Simulation summary

Calculations on the neutral Va_{Ga} defect in AlGaRh2Mn2Ti2 (P-4m2, No. 115) (32-atom supercell, elemental reference states) with PET-OMat-S (machine-learned potential) yield a formation energy of 3.05 eV.
Calculations on Ga substituting for Fe in LaFeCN (P4/nmm) (1 in 8) with r2SCAN+rVV10 (remark: doubtful: the cells may be in different spin or electronic states, so their differences needn't come from the stated change) yield a substitution energy of -0.80 eV.
Calculations on Na2AgCl3 (C2/m) with DD-RSH-CAM yield a calculated band gap of 5.80 eV.
Calculations on Ga2In6TeSe5S2 (Cm, No. 8) with HSE06+D3(BJ) (remark: doubtful: it includes the strain energy of another functional's geometry) yield an energy of mixing from In3GaSe3S and In3GaTe3S in the R3m structure of 9.989 meV/atom.
With DFT-HSE06, we obtain for lanthanum yttrium niobium oxide (LaYNb2O8) (I-4, No. 82) (remark: doubtful) a mean electron effective mass of 3.02 electron masses.
With DFT-HSE06, we obtain for a neutral Co vacancy in MoIr2Co (Amm2) (32-atom cell) a density of states within about 0.4 eV of the Fermi level of 0.425 states/eV per atom, a spin polarisation near the Fermi level of 11.15 %, a net spin moment of the cell of 11.69 μB and a largest spin moment on one atom of 2.136 μB.
With N12, we obtain for the neutral Lu_{i} defect in francium lutetium fluoride (Fr3LuF6) (I4/m, No. 87) (periodic cell with 30 atoms) (remark: doubtful: the moment doesn't fit the electron count, so bands are partly filled on this k-mesh) a net spin moment of the cell of 0.556 μB and a largest spin moment on one atom of 0.033 μB.
With DFT-HSE06, we obtain for the neutral Va_{La} defect (next to 3 Pd) in La-Pt-Pd compound La8PtPd5 (I-4, No. 82) (periodic cell with 28 atoms) a density of states within about 0.4 eV of the Fermi level of 0.713 states/eV per atom.
Calculations on the (10-10) surface of Sc-Pd-Al compound Sc2Pd3Al (P-3m1, No. 164) (11.7 Å thin film) with DFT-PBEsol yield a surface energy of 1.62 J/m².
With r2SCAN+rVV10, we obtain for the (100) surface of Al4GaP2As3 (I-4m2, No. 119) (7.9 Å thin film) an ionization potential of 5.70 eV.
Calculations on the (110) surface of Zr-Mn-Rh compound Zr2MnRh (P4/mmm, No. 123) (11.3 Å thin film) with HISS (remark: doubtful: the run may have ended in a false, metastable or unconverged electronic or spin state) yield a net magnetic moment of 0.29 μB per atom.
With r2SCAN+D3(BJ), we obtain for the neutral N_{Zn} defect (4-fold site) in Zn2GeSiN4 (Pm, No. 6) (32-atom supercell, elemental reference states) a formation energy of 5.29 eV.
With DFT-r2SCAN, we obtain for the (10-11) surface of Ta-Nb-Ni compound Ta5Nb2Ni6 (R-3m, No. 166) (12.5 Å thin film) a mean distance to the nearest neighbour of 2.525 Å, a distance between the film's outermost nuclei of 11.78 Å and a shortest distance between two atoms of 2.342 Å.
Calculations on the La-Rh-Ni-Sn compound La3RhNi2Sn3 (P-62m, No. 189) with SevenNet-0 (machine-learned potential) yield an elastic constant C44 of 35.02 GPa, a Poisson's ratio (Hill average) of 0.368, a longitudinal speed of sound in a polycrystal of 3.777 km/s, a transverse speed of sound in a polycrystal of 1.724 km/s and an elastic Debye temperature of 204.7 K.
With DFT-r2SCAN, we obtain for TiZr2GeO8 (P1, No. 1) a calculated widest gap near the Fermi level of 3.402 eV and a calculated gap between filled and empty levels of 3.402 eV.
With DFT-HSE06, we obtain for the neutral Va_{Ta} defect (site 2 of 2) in hafnium tantalum carbide (HfTa3C4) (Cmmm, No. 65) (periodic cell with 32 atoms) a density of states within about 0.4 eV of the Fermi level of 0.190 states/eV per atom.